Calculated properties

DD-r2SCANH with spin-orbit coupling predicts that Ba2LuBiO6 (#148) has a computed band gap E_g of 4.1 eV. r2SCAN+U predicts that Mg30CdCoO32 (#123) has a computed band gap E_g of 3.6 eV. HSE gives Ba2CdGe2O7 (P-421m) a computed band gap E_g of 4.6 eV. HSE gives Al8SiO14 (#8) a computed band gap E_g of 5.2 eV.